First-principles data

| Formula | Symmetry | System | observed | Method | Result |
|---|---|---|---|---|---|
| wurtzite zinc telluride | P6<sub>3</sub>mc | - | ZnTe (zincblende, F-43m): hole mass 0.68 m_e (300 K) | GGA-PBEsol | orientationally averaged effective hole mass (harmonic average) 0.225 m_0 |
| NiRu<sub>5</sub>W<sub>2</sub> | Amm2 | +2% biaxial strain in the (001) plane | - | PET-MAD-S 1.6 (machine-learned potential) | volume per atom 14.0 Å3/atom |
| SnTi<sub>3</sub>O | Pm-3m | - | - | SevenNet-0 (machine-learned potential) | longitudinal acoustic velocity (polycrystalline average) 5.470 km/s; transverse elastic wave velocity in the polycrystal 2.450 km/s; elastic Debye temperature θ<sub>D</sub> 335.5 K |
| CdAg<sub>2</sub>SiSe<sub>2</sub>Te<sub>2</sub> | Cm | - | - | PET-OMat-S (machine-learned potential) | bulk modulus B 42 GPa |